{"formula": "monoclinic HfO2", "sg": "P21/c", "case": "C on O's site next to Sc on Hf's site, charge +2, spin 1/2, on the O site with 3 Hf at a mean 2.08 Å, about C1 symmetry, nucleus: Hf with 6 O at 2.07 to 2.20 Å and 1 C at 2.29 Å, 2.29 Å from the atom with the most spin", "xc": "PBEsol on HSE06 geometries", "∫(ρ↑ − ρ↓) dV over the atom's Voronoi cell [electrons]": 0.100}
{"formula": "zinc-blende InP", "sg": "F-43m", "case": "O on P's site next to interstitial H, charge +2, Cs symmetry, local vibrational mode: the 3rd highest of 5, a bend or wag of H across its bond to O", "xc": "PBEsol at r²SCAN's lattice", "remark": "the structure may be metastable in r2SCAN", "harmonic frequency calculated in the 64-atom host supercell with one k-point [1/cm]": 564}
{"formula": "α-Ga2O3 (R-3c) with Ta on 6.25% of the Ga sites (2.6×10²¹ cm⁻³)", "case": "periodic array of neutral dopants, at the undoped r2SCAN lattice, no spin-orbit coupling", "xc": "r2SCAN", "remark": "not checked against measurements; dopant states pin the Fermi level, so the carrier count is an estimate", "VBM shift upon doping, with host-core alignment [eV]": -0.108, "valence-band-edge spectral weight after doping [%]": 94, "tantalum character of the valence band edge [%]": 0.2, "valence-band-edge spin splitting ΔE_v (minority − majority) [eV]": 0.013, "shift of the conduction band minimum on doping, referenced to the host atomic cores [eV]": 0.145, "spectral weight retained by the conduction band edge [%]": 96}
{"formula": "reaction Pt(MeCp)(CH2)(CH3)2* → Pt(MeCp)(CH3)2* + CH2* on Si-terminated PtSi(011) (axes b < a < c)", "xc": "RPBE//rev-vdW-DF2", "energy barrier for the surface reaction from the adsorbed initial state [eV]": 0.65}